DFT results

| compound | method | remark | result |
|---|---|---|---|
| isolated Mn adatom on Mo(110) under 1.5% biaxial compressive strain | r²SCAN+rVV10 | - | distance to the nearest Mo atom (at its lowest site) 2.62 Å; height above the clean surface's outermost atom (at its lowest site) 2.08 Å; Bader charge (at its lowest site) 0.25 e; magnitude of its Hirshfeld spin moment (at its lowest site) 4.39 μB |
| single Re atom adsorbed on the pristine β-Mo₂N(001) surface | rev-vdW-DF2 | functionals disagree on its spin | distance to the nearest Mo atom (at the easiest hop's saddle) 2.27 Å; height above the clean surface's outermost atom (at the easiest hop's saddle) 1.48 Å; Bader charge (at the easiest hop's saddle) -0.19 e; magnitude of its Hirshfeld spin moment (at the easiest hop's saddle) 0.36 μB |